Calculated properties

Substitutional potassium on the gallium site in α-Ga2O3 was studied in r²SCAN (remark: this charge state isn't settled), where its nearest-neighbour K–O distance, charge state +3 equals 2.31 Å, its potassium displacement from the lattice site in the +3 charge state equals 1.00 Å, its nearest-neighbour K–O distance, charge state +2 equals 2.17 Å, its potassium displacement from the lattice site in the +2 charge state equals 0.58 Å, its nearest-neighbour K–O distance, charge state -1 equals 2.20 Å and its potassium displacement from the lattice site in the -1 charge state equals 0.49 Å. Within HSE06, an N vacancy near the interface of Al2SiO5 on GaN(0001) (3.5 Å into the GaN from interface 2, the N face, (000-1), of GaN against Al2SiO5, at a site bonded to 4 Ga) (remark: one site in one model; this method missed its lab check) is found to have a 69Ga isotropic hyperfine interaction at the main spin-bearing atom, charge state 0 of 658.6 MHz. Within PBEsol on r²SCAN geometries, substitutional cobalt on the titanium site in TiSi [#62] is found to have a local magnetic moment on Co of 0 Bohr magnetons. Within r²SCAN, a Si vacancy near the SiO2/relaxed Si0.5Ge0.5(001) interface (0.8 Å into the Si0.5Ge0.5 from interface 2, at a site bonded to 1 Ge + 2 O + 1 Si, Fermi level at the VBM of Si0.5Ge0.5, against Si) (remark: one site in one model; not checked against measurements) is found to have an E_form(q = 0) of 2.63 eV. Cl at an interstitial site in amorphous Ga-Zn oxide (Ga:Zn = 1:2 at. ratio) (at a site where it rests at charge -1 as a chloride ion, with Cl bonded to Zn at 2.31 Å, Zn at 2.33 Å, Fermi level at the conduction band minimum, against ½Cl2) was studied in DD-PBE0 (remark: a learned potential made the glass; not checked against measurements; one site in one model; includes a lasting rearrangement of the glass), where its E_form, charge state -1 equals -2.67 eV. Within HSE06 ΔSCF on r²SCAN+rVV10 geometries, a surface O atom (bonded to 2 Hf, and to Mo of the adsorbate; 0.1 Å below the adsorbate-free surface's top heavy atom; O-Hf 2.16 to 2.19 Å, O-adsorbate Mo 1.92 Å) beside the adsorbed product of the step O-H* + O-MoO2Cl* → (O)2MoO2* + HCl (earlier: MoO2Cl2 binds at O-H and loses Cl as HCl) on OH-terminated m-HfO2(001) (7.6 bridging OH nm⁻²) (coverage 0.95 per nm²) (remark: its lab check passed, but had no case like this; the product may have lower forms) is found to have an O 1s binding energy (referenced to the vacuum level of the adsorbate-free surface, calibrated to one measured line) of 536.34 eV and an O 1s binding energy shift relative to the substrate peak of 1.03 eV. CH3 on CH3-precovered (8.6 nm⁻²) Al/Sc-terminated Al3Sc(111) (1.16 nm² cell) was studied in RPBE//rev-vdW-DF2 (remark: the same calculation in rev-vdW-DF2 missed its lab check on clean surfaces), where its chemisorption or physisorption energy (negative if bound) equals -0.60 eV and its E_ads − E_ads(clean surface), positive if weaker equals 1.05 eV. Within r²SCAN+rVV10, an individual Mg atom on the (111) surface of Pd (remark: this method missed its lab check on barriers; the slab's magnetism may be an artefact) is found to have an E_a for hopping along the fast-diffusion direction of 0.091 eV. The reaction SiH3Cl(g) → SiH2Cl* + H* (dissociative adsorption) at two top atoms that face each other across a trough (bare Si and bare Si) on otherwise H-saturated Si(110) (1.25 nm² cell) was studied in transition-state theory on RPBE//r²SCAN+rVV10 (remark: r2SCAN+rVV10 missed its lab check on barriers), where its lg(r/s⁻¹) per free surface site, gas → TS, 1 Torr, 400 °C equals -1.1, its lg(r/s⁻¹) per free surface site, gas → TS, 1 Torr, 600 °C equals -0.3, its lg(r/s⁻¹) per free surface site, gas → TS, 1 Torr, 800 °C equals 0.4 and its lg(r/s⁻¹) per free surface site, gas → TS, 1 Torr, 1000 °C equals 0.8. Within r²SCAN on r²SCAN+rVV10 geometries, a Cl atom (bonded to Zr, and to Co of the surface; one of 2 alike) of intact adsorbed ZrCl4 on bare Co(0001) (coverage 1.19 per nm²) is found to have a Q_Bader of Cl (ground state) of -0.65 e, a QTAIM charge of Cl in the presence of the core hole, including the hole's charge of -0.04 e and a screening electrons gained by the adsorbate with the core hole (Bader count, which overstates charge transfer) of 0.62. HCO adsorbed on Mo(110) precovered with 2.3 acac per nm² (1.75 nm² cell, acac: acetylacetonate) was studied in rev-vdW-DF2 (remark: this method missed its lab check on clean surfaces; the layer rearranges into a higher form than its reference, and a lower one may exist; the layer has a lower arrangement that the search missed; the clean surface's cell may differ in width), where its E_ads − E_ads(clean surface), positive if weaker equals 0.37 eV. Within PBEsol, ordered Cd-for-W substitution (1 per 16 W sites) in W [#229] (neutral W15Cd cell of symmetry Pm-3m, in tension along [100], other stresses relaxed) is found to have a σ_true (tension, ε = 15%) of 21.6 GPa and a σ_true (tension, ε = 17.5%) of 21.1 GPa. gaseous Y(OH)(OiPr)2 (name: hydroxodiisopropoxoyttrium) was studied in ωB97M-V without VV10//ωB97X-D3(BJ) (remark: not checked against measurements), where its mean electronic polarisability at zero frequency equals 18.9 Å^3. A freestanding 0.49-nm-diameter nanowire oriented along the [001] direction of Cu3Al [#59] (with the a axis shorter than b, 7 atoms per repeat, as Al2Cu5, 300 K, current along the wire) was studied in r²SCAN (remark: not checked against measurements; partly reconstructed from the ideal cut; magnetic here, unlike the bulk, perhaps spuriously; another spin state competes), where its ballistic conductance equals 1.53 G₀, its ballistic conductance per unit cross-sectional area equals 0.629 ×10¹⁵ S/m², its ballistic conductance per unit area relative to bulk equals 0.667, its conductivity ratio σ/σ_bulk assuming equal, constant relaxation times equals 0.795 and its relative contribution of the majority spin channel to the total ballistic conductance equals 35 %. Within r²SCAN-D4//ωB97X-D3(BJ), the homogeneous gas-phase protolytic reaction between SiCl(CH3)(OH)2 and H2O producing SiCl(OH)3 and CH4 is found to have an enthalpy change of the reaction at 298 K of -107.1 kJ/mol. the reaction Ir(CH2CHCHCH2)(Cp)* → Ir(cyclo[CCHCHCHCH])(CH2CHCHCH2)* + H* on Ir(111) precovered with 5.6 NH per nm² (1.61 nm² cell) was studied in optB88-vdW//rev-vdW-DF2 (remark: the same calculation in rev-vdW-DF2 missed its lab check on clean surfaces' barriers; the layer has a lower arrangement that the search missed; counts from the reactant's rearranged layer; the top may be too high, as its layer is in a higher form than the reactant's; the search may have missed a lower arrangement of the layer; any barrier to entering the layer is left out), where its energy of the activated complex relative to the reactant in the gas phase equals -0.27 eV. Within rev-vdW-DF2//r²SCAN+rVV10, atomic N adsorbed on chlorinated α-Al2O3(0001), with 5.1 terminal Cl and 5.1 bridging OH per nm² (coverage 0.73 per nm²) (remark: not checked against measurements; at best metastable, as a reacted form is lower in r2SCAN+rVV10) is found to have an E_slab+ads − E_slab − E_ads,free of -0.11 eV and an E_ads (vs. ½ N2) of 5.05 eV. the aqueous cleavage of the Si-N bond of Si(CH3)(NH2)2-NHSiH3 (a cluster model of SiCN) by HO2⁻ (keeping its O-O bond) (3 further explicit waters, etchant at 1 mol/L, associative path) was studied in ωB97M-V/C-PCM//B3LYP-D4 (remark: this method missed its lab check; in ωB97M-V/SMD it lies below a neighboring minimum, so is no barrier from that side), where its ΔG(TS3, Si–N cleavage) vs. separated reactants at 25 °C equals 65.7 kJ/mol. the aqueous cleavage of the Sn-O bond of Sn(OH)3-OSn(OH)3 (a cluster model of SnO2) by H3PO4 (4 further explicit waters, etchant at 1 mol/L, a path on which the metal first binds the new group) was studied in B3LYP-D4/C-PCM (remark: this method missed its lab check; rough, as its top isn't a saddle; the metal has fewer neighbors than in many solids, so may react far more easily than its film; the metal may hold too few waters; ωB97M-V's barriers on metals are below measured ones; forms with a further bridge, which can be much lower, were left out), where its G(top) − G(bottom) at 25 °C for the two points that set the ωB97M-V barrier equals 33.9 kJ/mol. Substitutional carbon on the arsenic site complexed with substitutional silicon on the gallium site in zinc-blende GaAs (charge 0, atom: Si with 1 C at 1.90 Å and 3 As at 2.45 Å, part of the defect) was studied in r²SCAN, where its QTAIM atomic charge of Si in the ground state equals 1.57 e. crystalline GaAs (F-43m) containing 6.25 P_As impurities per hundred As sites (1.4×10²¹ cm⁻³) (periodic array of neutral dopants, at the undoped r2SCAN lattice) was studied in r²SCAN (remark: not checked against measurements), where its theoretical ΔE_g from dopant-induced strain only equals 0.059 eV. Within r²SCAN+rVV10, the reaction O-H* + O-Mg(C5H5)* → (O)2Mg* + CpH (later ligand exchange; following O-H* + MgCp2 → O-Mg(C5H5)* + CpH; the grafted Mg is bonded to one O and one OH of the surface) on α-cristobalite SiO2(101) surface with 4.9 single silanol groups/nm² (1.63 nm² cell) (remark: not checked against measurements; may be largely strain) is found to have an energy of reaction including desorption of the gaseous product of 0.83 eV, a surface reaction energy before desorption of the gaseous product of -0.11 eV and an energy change on desorption of the product molecule (adsorbed → gas) of 0.94 eV. S migration by the vacancy mechanism in 3C-SiC [F-43m] (path: the lowest for long-range travel, on Si's site, paired with a vacancy of Si, charge +1) was studied in HSE06 (remark: not checked against measurements), where its migration barrier E_m equals 6.16 eV, its activation volume for migration (positive when the barrier increases with pressure) equals 7.6 Å^3, its lowest slope of migration energy vs. tensile biaxial strain in the (001) plane among hop orientations equals -288 meV/%, its strain derivative of the migration barrier for biaxial strain in the (001) plane (tensile positive), maximum over orientations equals 132 meV/%, its minimum strain derivative of the migration barrier over orientations, uniaxial stress along [110] (tensile strain positive) equals -178 meV/% and its upper limit over orientations of the slope of hopping barrier versus tensile strain, uniaxial loading along [110] equals 141 meV/%. interstitially incorporated W in amorphous Ta3N5 (charge +6, Fermi level at mid-gap, mean over cells' lowest sites) was studied in HSE06 on r²SCAN geometries (remark: not checked against measurements; a learned potential made the glass; the glass settled further in some cells), where its incorporation energy relative to an isolated W atom equals -12.67 eV. the reaction Ru(cymene)(chd)* + O* → Ru(cyclo[CH2CHCHCHCHCH])(cymene)* + OH* on Ru(0001) precovered with 5.0 O per nm² (1.59 nm² cell, chd: 1,3-cyclohexadiene, cymene: p-cymene) was studied in RPBE//rev-vdW-DF2, where its transition-state energy relative to the separately adsorbed reactants equals 1.07 eV. An In atom (bonded to 5 O; 3.23 Å from the defect) at an O vacancy (charge +2; the missing O was bonded to 2 In, 1 Ga and 1 Zn; nearest metals Zn at 2.3 Å, In at 2.5 Å, In at 2.7 Å, Ga at 2.9 Å and In at 3.1 Å) in amorphous In-Ga-Zn oxide (In:Ga:Zn = 3:1:1) was studied in r²SCAN (remark: such values missed their lab check, which had only other elements; a learned potential made the glass), where its ¹¹⁵In C_Q equals 143 MHz and its EFG asymmetry parameter η equals 0.27. Within G0W0@r²SCAN + r²SCAN+rVV10 relaxation energies, substitutional cadmium on the molybdenum site in 2H-MoSe2 (remark: a charge may not be stable; not converged with the cell's size; not checked against measurements) is found to have a (+1/0) thermodynamic transition level above the valence band edge of 0.09 eV and a (0/-1) thermodynamic transition level above the valence band edge of 0.24 eV. Within HSE06, a near-interface As vacancy at Al2O3 on cation-terminated In0.5Ga0.5As(001) (2.0 Å into the In0.5Ga0.5As from interface 1, the upper cation-terminated (001) face of In0.5Ga0.5As against Al2O3, at a site bonded to 2 Ga + 2 In) (remark: one site in one model) is found to have a total spin magnetic moment (q = -2) of 1 Bohr magnetons, a minimum Ga-In distance across the vacancy (q = -2) of 2.73 Å and a maximum on-site spin moment from Hirshfeld partitioning, on In, charge state -2 of 0.20 Bohr magnetons. Sn in place of one Ti atom 4.2 Å below the TiN(100) surface was studied in r²SCAN+rVV10 on rescaled rev-vdW-DF2 geometries (remark: the same calculation in rev-vdW-DF2 missed its lab check on pure metals), where its energy change on replacing one titanium atom with tin (source: solid α-tin, sink: solid titanium) equals 7.07 eV. B on Al's site next to Ca on Al's site in wurtzite AlN [P63mc] (charge 0, spin 1/2, about Cs symmetry, nucleus: N with 4 Al at 1.87 to 1.89 Å, 2.9 Å from the atom with the most spin, mean of 2 alike) was studied in r²SCAN on HSE06 geometries (remark: in a test radical the isotropic part was over 25% off the all-electron value), where its isotropic ¹⁴N hfcc equals 4.68 MHz and its ¹⁴N dipolar HFCC A_dip (A∥ = A_iso + 2A_dip) equals 2.80 MHz. Bi on Ti's site in Ti2CN [I41/amd] (an ordered alloy) was studied in r²SCAN, where its Bader charge on Bi equals 1.59 e, its local magnetic moment on Bi equals 0 Bohr magnetons, its defect relaxation volume equals 13.3 Å^3, its minimum Bi-C distance equals 2.25 Å and its minimum Bi-N distance equals 2.27 Å. a C dangling bond back-bonded to three Si atoms near the interface of SiO2 on the polar (0001) and (000-1) faces of 4H-SiC (0.8 Å into the 4H-SiC from interface 2, the C face, (000-1), of 4H-SiC against SiO2, total charge 0, reaction: C-H → bare C + H in a nearby bond) was studied in HSE06 + transition-state theory with a kT/h prefactor (remark: one path at one site in one model; this method missed its lab check), where its log10 of the zero-point-energy-corrected forward reaction frequency in Hz (s⁻¹) at 125 °C equals -33.0 and its log10 of the zero-point-energy-corrected forward reaction frequency in Hz (s⁻¹) at 400 °C equals -14.0.